DFT results

Within r²SCAN-D4/SMD//B3LYP-D4, Si–P bond cleavage of the Si(OH)3–PH2 cluster (P-doped Si model) by HF2⁻ in water (3 further explicit waters, etchant at 1 mol/L, associative path) (remark: this method missed its lab check; the change with temperature is unreliable) is found to have a log10 k (Eyring, per bond, k in s⁻¹, 80 °C, 1 M etchant) of 4.4.
the aqueous cleavage of the Ge-H bond of Ge(GeH3)3-H (a cluster model of germanium) by HF with H3O⁺ (3 further explicit waters, etchant at 1 mol/L, its parts already together, direct path with no adduct) was studied in PBE0-D3(BJ)/SMD//B3LYP-D4 (remark: this method missed its lab check; the change with temperature is unreliable; ωB97M-V's barriers for Ge and SiGe are far above those from measured etch rates), where its log10(k_Eyring/s⁻¹) per bond at 80 °C with 1 mol/L pre-associated etchant equals -8.0.
aqueous-phase Zn–O bond scission by H3PO4 in the Zn(OH)(H2O)2–OGa(OH)2(H2O) cluster model of In-, Ga-, Zn- or Sn-based oxides (IGZO, ITO, etc.) (3 further explicit waters, etchant at 1 mol/L, a path on which the metal first binds the new group) was studied in LC-ωPBE-D3(BJ)/SMD//B3LYP-D4 (remark: this method missed its lab check; the change with temperature is unreliable; the metal has fewer neighbors than in many solids, so may react far more easily than its film; the metal may hold too few waters; ωB97M-V's barriers on metals are below measured ones; forms with a further bridge, which can be much lower, were left out), where its log10 k (Eyring, per bond, k in s⁻¹, 80 °C, 1 M etchant) equals 9.1 and its log10 k (Eyring, per bond, k in s⁻¹, 160 °C, 1 M etchant) equals 9.5.
aqueous-phase scission of the scandium–oxygen bond in Sc(OH)F(H2O)-OSc(OH)2(H2O) (a molecular model for Sc2O3) by HF (3 further explicit waters, etchant at 1 mol/L, a path on which the metal first binds the new group) was studied in ωB97M-V/C-PCM//B3LYP-D4 (remark: this method missed its lab check; the change with temperature is unreliable; the metal has fewer neighbors than in many solids, so may react far more easily than its film; the metal may hold too few waters; ωB97M-V's barriers on metals are below measured ones; forms with a further bridge, which can be much lower, were left out), where its log10 k (Eyring, per bond, k in s⁻¹, 80 °C, 1 M etchant) equals 4.7.
aqueous-phase scission of the molybdenum–oxygen bond in MoO2(OH)-OMoO2OH (a molecular model for MoO3) by H3PO4 (no further explicit waters, etchant at 1 mol/L, a path on which the metal first binds the new group) was studied in PBE0-D3(BJ)/SMD//B3LYP-D4 (remark: this method missed its lab check; the change with temperature is unreliable; the metal has fewer neighbors than in many solids, so may react far more easily than its film; the metal may hold too few waters; ωB97M-V's barriers on metals are below measured ones; forms with a further bridge, which can be much lower, were left out), where its log10 k (Eyring, per bond, k in s⁻¹, 80 °C, 1 M etchant) equals 7.7 and its log10 k (Eyring, per bond, k in s⁻¹, 160 °C, 1 M etchant) equals 6.9.
Within r²SCAN-D4/SMD//B3LYP-D4, the aqueous cleavage of the Ge-Ge bond of Ge(OGeH3)(GeH3)2-GeH3 (a cluster model of germanium under its native oxide) by HF (3 further explicit waters, etchant at 1 mol/L, direct path with no adduct) (remark: this method missed its lab check; the change with temperature is unreliable; ωB97M-V's barriers for Ge and SiGe are far above those from measured etch rates) is found to have a log10 k (Eyring, per bond, k in s⁻¹, 80 °C, 1 M etchant) of -8.7.
Within LC-ωPBE-D3(BJ)/SMD//B3LYP-D4, the aqueous oxidation of the Ge-Si bond of GeH(SiH3)2-SiH3 (a cluster model of SiGe) by ClO⁻ (3 further explicit waters, etchant at 1 mol/L, multistep oxidation) (remark: this method missed its lab check; the change with temperature is unreliable; only the oxidant's O transfer was searched, and its Cl transfer may be much faster; ωB97M-V's barriers for Ge and SiGe are far above those from measured etch rates) is found to have a log10 k (Eyring, per bond, k in s⁻¹, 80 °C, 1 M etchant) of 0.8.
the ring-opening reaction between aqueous H2PO4⁻ and the strained-SiO2 model compound Si(OH)2O(SiH2O)2 via Si–O scission at Si(OH)2-O (3 further explicit waters, etchant at 1 mol/L, associative path) was studied in PBE0-D3(BJ)/SMD//B3LYP-D4 (remark: this method missed its lab check; the change with temperature is unreliable), where its log10 k (Eyring, per bond, k in s⁻¹, 80 °C, 1 M etchant) equals 3.0 and its log10 k (Eyring, per bond, k in s⁻¹, 160 °C, 1 M etchant) equals 2.9.
Within LC-ωPBE-D3(BJ)/SMD//B3LYP-D4, the aqueous oxidation of the Si-H bond of Si(OSiH3)2(SiH3)-H (a cluster model of silicon's native oxide) by H2O2 with F⁻ (3 further explicit waters, etchant at 1 mol/L, its parts already together, multistep oxidation) (remark: this method missed its lab check; the change with temperature is unreliable) is found to have a log10(k_Eyring/s⁻¹) per bond at 80 °C with 1 mol/L pre-associated etchant of -4.8.
Within r²SCAN-D4/SMD//B3LYP-D4, HF2⁻-mediated Si–O bond scission in the SiO2 model cluster Si(OSiH3)(OH)2-OSiH3 in water (2 further explicit waters, etchant at 1 mol/L, associative path) (remark: this method missed its lab check; the change with temperature is unreliable) is found to have a log10 k (Eyring, per bond, k in s⁻¹, 80 °C, 1 M etchant) of 4.7.
Within r²SCAN-D4/SMD//B3LYP-D4, the aqueous cleavage of the Ta-N bond of TaO(OH)2-NHTaO(OH)2 (a cluster model of the oxidised surface of a nitride of Ta) by HF2⁻ (3 further explicit waters, etchant at 1 mol/L, a path on which the metal first binds the new group) (remark: this method missed its lab check; the metal has fewer neighbors than in many solids, so may react far more easily than its film; the metal may hold too few waters; ωB97M-V's barriers on metals are below measured ones; forms with a further bridge, which can be much lower, were left out) is found to have a log10 k (Eyring, per bond, k in s⁻¹, 25 °C, 1 M etchant) of 5.3.
Within ωB97M-V/C-PCM//B3LYP-D4, the aqueous oxidation of the Ge-Si bond of Ge(OH)-Si at a corner of a ten-atom cage cut from silicon and capped with H, as on a (111) face, with Si elsewhere (a cluster model of SiGe) by peracetic acid (3 further explicit waters, etchant at 1 mol/L, multistep oxidation) (remark: this method missed its lab check; the change with temperature is unreliable; ωB97M-V's barriers for Ge and SiGe are far above those from measured etch rates) is found to have a log10 k (Eyring, per bond, k in s⁻¹, 80 °C, 1 M etchant) of -0.9.